compound  space group  case  experiment  theory  remark  calculated band gap [eV]
ZnIn2Se4 (zinc indium selenide)  I-4  (001) in-plane biaxial strain of +2.25%, no out-of-plane cell relaxation  unstrained ZnIn2Se4 (defect chalcopyrite, I-4): band gap 1.82 eV (298 K)  GLLB-SC  -  2.00
zinc-blende GaP  F-43m  +1.6% biaxial strain in the (001) plane  unstrained GaP (zinc-blende, F-43m): band gap 2.3 eV (indirect)  PBE+D3  -  1.37
Mo2SSe3  P3m1  -  -  B3LYP  -  1.64
BaBiO2Br  I4mm  -2% uniaxial strain along [110]  -  HSE06@PBE  doubtful: the k-points may have missed a band edge, or a crossing of bands  3.05
SnGeO4  P2/c  -  -  HSE06@PBE  -  2.87
BiMn2SbO6  R3  FM state  -  GGA-PBE  -  0.00
SbI3 (antimony triiodide)  P6_3  -  SbI3 (R-3): band gap 2.3 eV  HSE06@PBE  -  2.25
Ag3Cu3Sn2  Pmm2  +1.5% shear strain between [010] and [100]  -  GGA-PBE  -  0.00
Na3OCl  Pm-3m  -  -  GW (G0W0@PBEsol)  -  4.13
SnSi5C6  Cm  -1.2% biaxial strain in the (001) plane  -  HSE  -  2.84
Ce3ZrO8  C2/m  pressurized to 20 GPa  -  HSE  -  4.00
LiBiCl6  R-3  +2% strain applied along the [0001] axis  -  HSE06+D3(BJ)  -  1.82
Zn4SbAs  P4mm  -  -  PBE+D3(BJ)  -  0.00
HfTa3C4  Pm-3m  lattice fixed to that of Ta3NbC4  -  revPBE  -  0.00
SrCaTi2O6  I-42m  (001)-plane biaxial strain: -1.6%  -  DFT-LDA  -  2.25
GeMnO3  R-3  on the lattice of GeTiO3  -  HSE  -  0.88